DFT results

compound & symmetry & system & theory & remark & result & measured \\
\hline
Cu₂LiS₄Sb & I4̄2m & - & r2SCAN+D4 & - & hole effective mass (harmonic mean over directions) 0.359 m₀; mixing enthalpy with respect to I4̄2m Cu₃SbS₄ and I4̄2m Li₃SbS₄ 5.345 meV/atom & - \\
Cd₅SSe₂Te₂ & P1 & - & BEEF-vdW & - & effective mass of electrons 0.06 m₀ & - \\
ReSSe & C2/m & - & rVV10 & without LO-TO splitting & maximum zone-center phonon frequency (no LO-TO splitting) 331 1/cm & - \\
Mg4Zn3HgAs4 & P1 & - & PBE0 & - & theoretical band gap E_g 1.15 eV & - \\
AlGa₂Ni₂ & P3̄m1 & - & DFT (PBEsol) & - & DOS within ~0.2 eV of E_F 0.267 states/eV per atom & - \\
fluorite-type F₂Sr & - & Pnma starting geometry & hybrid DFT (HSE06) & doubtful: a label or description may not fit the structure that was computed & theoretical band gap E_g 9.02 eV & - \\
Pd₂Ta & Immm & - & PET-MAD-S 1.6 (machine-learned potential) & doubtful: it relaxed to a cell whose proportions differ from the given one's by over 8% & E_form -0.44 eV/atom & - \\
MgMn2Au2Sn & Imm2 & - & AM05 & not the ground state; doubtful: it includes the strain energy of another functional's geometry & E_form 0.07 eV/atom & - \\
CuF₃ & C2/m & ε_biax = -2.4% in the (001) plane & r2SCAN+D3(BJ) & - & magnetic moment per atom 0.50 μB per atom & - \\
HfMo₃Nb & R3m & - & DFT (PBEsol) & - & in-plane ρλ product 7.691 10⁻¹⁶ Ω m²; ρ_0 × λ (∥ c) 10.30 10⁻¹⁶ Ω m²; polycrystalline Poisson's ratio ν (Hill average) 0.328; speed of sound (longitudinal, polycrystalline) 5.410 km s⁻¹; transverse wave speed c_T in a polycrystalline solid 2.735 km s⁻¹; Debye temperature Θ_D from the average sound velocity 357.9 K & - \\
BaCaF₄ & Cmc2₁ & - & DFT (r2SCAN) & - & effective mass of electrons 0.66 m₀ & - \\
AlW₂ & I4/mmm & in the unit cell of V₂Al & MACE-MPA-0 (machine-learned potential) & without LO-TO splitting & maximum zone-center phonon frequency (no LO-TO splitting) 381 1/cm & - \\
In2ZrF6 & P-3m1 & - & DFT-LDA & - & volume per atom 15.8 Å³ per atom & - \\
Se₄TiZr & P2/m & ε_biax = +1.5% in the (100) plane & HSE06+D3(BJ) & doubtful & theoretical min. direct gap 0.360 eV & - \\
vulcanite CuTe & - & - & optB88-vdW & doubtful & DOS within ~0.2 eV of E_F 0.431 states/eV per atom & - \\
Ti2NbSi2 & P4/mbm & - & DFT (PBEsol) & - & resistivity ρ at 300 K 16.0 μΩ cm & - \\
Ge₂NbTiZr₂ & P4̄m2 & - & DFT-LDA & doubtful: it includes the strain energy of another functional's geometry & mixing enthalpy with respect to P4/nmm ZrTiGe and P4/nmm ZrNbGe -14.49 meV/atom & - \\
AcCaGaO₄ & I4mm & in the unit cell of SrAcGaO₄ & DFT (r2SCAN) & - & theoretical min. direct gap 4.004 eV & - \\
CdPb2S3 & Immm & - & DFT (r2SCAN) & - & lowest zone-center optical phonon frequency (negative if imaginary) -39.22 1/cm & - \\
IrPS & P2₁3 & uniaxial strain ε = +2.4% along [001] & hybrid DFT (HSE06) & - & theoretical band gap E_g 2.70 eV & - \\
PtS & P4₂/mmc & ε_biax = -1.5% in the (100) plane & M11 & - & theoretical band gap E_g 6.16 eV & unstrained PtS (P42/mmc): optical gap = 0.8 eV (300 K, direct) \\
Cu₃MoZn₂ & P4/mmm & - & DFT (r2SCAN) & - & ρ 9.034 g cm⁻³; mean NN distance 2.578 Å; cell parameter a 2.643 Å; unit-cell edge length c 10.98 Å; mean distance between the copper site and the 12 closest atoms 2.626 Å & - \\
MgHgZn3Se5 & R3m & - & PBEsol+D3 & doubtful: it includes the strain energy of another functional's geometry & E_form -0.60 eV/atom & - \\
Ge₄PbSSe₄ & R3m & - & PET-OMat-S (machine-learned potential) & - & C44 23.16 GPa; polycrystalline Poisson's ratio ν (Hill average) 0.263; speed of sound (longitudinal, polycrystalline) 3.226 km s⁻¹; transverse wave speed c_T in a polycrystalline solid 1.830 km s⁻¹; Debye temperature Θ_D from the average sound velocity 208.4 K & - \\